First-principles data

compound  symmetry  case  theory  remark  result
TaMoSe2Te2  P-6m2  +1.2% uniaxial strain along [1-100]  optB88-vdW  -  N(E) within ~0.2 eV of EF 0.582 states/eV per atom; E_strained − E_unstrained 1.319 meV atom⁻¹; applied uniaxial stress (σ > 0 for tension) 1.376 GPa
Sr2ZrSnO6  I4/m  +1.6% uniaxial strain along [001], other dimensions held  HSE06@PBE  -  calculated minimum vertical band gap 5.873 eV
Bi1 Ge2 S5 Sb1  -  sheet, in-plane strain: +1.5%, biaxial  PW91  doubtful  electron affinity χ 5.03 eV
ordered Ba0.5Sr0.5HfO3  P4/mmm  -  PW91  -  calculated minimum vertical band gap 3.877 eV